First-principles data

Task: estimate the PET-OMat-S (machine-learned potential) result for TiYBr$_6$ [R3, no. 146] (remark: doubtful: it includes the strain energy of another functional's geometry).
Answer: energy relative to the composition-weighted average of YBr$_3$ and TiBr$_3$ in their R-3 forms 26.60 meV per atom